With ωB97X-D3(BJ), we obtain for gaseous B(OH)2 (name: dihydroxoboron) a Hirshfeld partial charge on boron of 0.15 e, a Hirshfeld charge per hydroxo ligand of -0.08 e, a Hirshfeld spin on B of 0.77 and a Hirshfeld spin population per hydroxo ligand of 0.12.
With ωB97X-D3(BJ), we obtain for gaseous BH2(SiH3)⁻ (doublet, anion of: (silyl)borane) a Hirshfeld partial charge on boron of -0.34 e, a q_Hirshfeld of each terminal H on the central B of -0.14 e, a Hirshfeld group charge q(silyl) of -0.39 e, a Hirshfeld spin on B of 0.64, a spin population (Hirshfeld) of each terminal hydrogen attached to the central boron of 0.05 and a sum of Hirshfeld atomic spin populations over the silyl ligand of 0.26.
With ωB97X-D3(BJ), we obtain for gaseous BF (name: boron monofluoride) a Hirshfeld partial charge on boron of 0.08 e and a Hirshfeld partial charge on fluorine of -0.08 e.
With ωB97X-D3(BJ), we obtain for gaseous B(iPr)Cl2⁻ (doublet, anion of: dichloro(isopropyl)borane) a Hirshfeld partial charge on boron of -0.11 e, a Hirshfeld charge q(iPr) of -0.33 e, a charge on each chlorine atom by Hirshfeld partitioning of -0.28 e, a Hirshfeld spin on B of 0.65, a Hirshfeld spin population on the isopropyl ligand of 0.14 and a Hirshfeld spin density on each chlorine atom of 0.11.
With ωB97X-D3(BJ), we obtain for gaseous BMe(OMe)2 (name: dimethoxy(methyl)borane) a Hirshfeld partial charge on boron of 0.26 e, a Hirshfeld charge of the methyl ligand of -0.07 e and a net Hirshfeld charge per methoxo group of -0.10 e.
Calculations on gaseous BCl2(OiPr)⁺ (doublet, cation of: dichloro(isopropoxy)borane) with ωB97X-D3(BJ) yield a Hirshfeld partial charge on boron of 0.25 e, an algebraically smallest Hirshfeld charge of an individual chlorine atom of 0.03 e, a highest net charge on an individual chlorine atom from Hirshfeld population analysis of 0.05 e, a Hirshfeld (stockholder) charge of the isopropoxy moiety of 0.68 e, a Hirshfeld spin on B of 0.01 and a least positive Hirshfeld spin population of any chlorine atom of 0.01.
Calculations on gaseous BCl2(AsH3)⁺ (singlet, cation of: (arsine)dichloroboron) with ωB97X-D3(BJ) yield a Hirshfeld partial charge on boron of 0.16 e, a charge on each chlorine atom by Hirshfeld partitioning of 0.07 e and a Hirshfeld charge on the arsine ligand of 0.69 e.
Calculations on gaseous BBr2⁻ (singlet, anion of: boron dibromide) with ωB97X-D3(BJ) yield a Hirshfeld partial charge on boron of -0.31 e and a charge on each bromine atom by Hirshfeld partitioning of -0.34 e.
With ωB97X-D3(BJ), we obtain for gaseous B(SiH3)2⁺ (singlet, cation of: bis(silyl)boron) a Hirshfeld partial charge on boron of 0.33 e and a Hirshfeld charge on each silyl ligand of 0.33 e.
With ωB97X-D3(BJ), we obtain for gaseous BH3(py)⁺ (doublet, cation of: trihydrido(pyridine)boron) a Hirshfeld partial charge on boron of 0.14 e, a minimum Hirshfeld atomic charge among terminal H atoms on the central B of -0.03 e, a highest Hirshfeld charge on a terminal H atom bonded to the central B of 0.09 e, a Hirshfeld charge on the pyridine ligand of 0.69 e, a Hirshfeld spin on B of 0.41 and a minimum Hirshfeld spin population on a terminal H atom bonded to the central B of 0.02.
With ωB97X-D3(BJ), we obtain for gaseous BH2(iPr)⁺ (doublet, cation of: isopropylborane) a Hirshfeld partial charge on boron of 0.21 e, a q_Hirshfeld of each terminal H on the central B of -0.01 e, a Hirshfeld charge q(iPr) of 0.80 e, a Hirshfeld spin on B of 0.22, a spin population (Hirshfeld) of each terminal hydrogen attached to the central boron of 0.01 and a Hirshfeld spin population on the isopropyl ligand of 0.74.
With ωB97X-D3(BJ), we obtain for gaseous B(CH2Ph)Cl2⁻ (doublet, anion of: (benzyl)dichloroborane) a Hirshfeld partial charge on boron of -0.11 e, a Hirshfeld charge on the benzyl ligand of -0.37 e, a charge on each chlorine atom by Hirshfeld partitioning of -0.26 e, a Hirshfeld spin on B of 0.65, a Hirshfeld spin population on the benzyl ligand of 0.14 and a Hirshfeld spin density on each chlorine atom of 0.11.
Calculations on gaseous BHMe⁻ (singlet, anion of: hydrido(methyl)boron) with ωB97X-D3(BJ) yield a Hirshfeld partial charge on boron of -0.54 e, a Hirshfeld charge q of the H atom bonded only to the central B of -0.16 e and a Hirshfeld charge of the methyl ligand of -0.31 e.
With ωB97X-D3(BJ), we obtain for gaseous BCl2(OH)⁻ (doublet, anion of: dichloro(hydroxy)borane) (remark: the ion is at best metastable) a Hirshfeld partial charge on boron of -0.12 e, an algebraically smallest Hirshfeld charge of an individual chlorine atom of -0.34 e, a highest net charge on an individual chlorine atom from Hirshfeld population analysis of -0.30 e, a sum of Hirshfeld atomic charges over the OH ligand of -0.23 e, a Hirshfeld spin on B of 0.67 and a least positive Hirshfeld spin population of any chlorine atom of 0.11.
With ωB97X-D3(BJ), we obtain for gaseous BOBr⁻ (doublet, anion of: bromooxoboron) a Hirshfeld partial charge on boron of -0.08 e, a Hirshfeld partial charge on oxygen of -0.51 e, a Hirshfeld partial charge on bromine of -0.41 e, a Hirshfeld spin on B of 0.65, a Hirshfeld spin on O of 0.08 and a Hirshfeld spin on Br of 0.27.
Calculations on gaseous BCl(OMe)⁺ (singlet, cation of: chloro(methoxo)boron) with ωB97X-D3(BJ) yield a Hirshfeld partial charge on boron of 0.51 e, a Hirshfeld partial charge on chlorine of 0.21 e and a net Hirshfeld charge on the methoxide ligand of 0.28 e.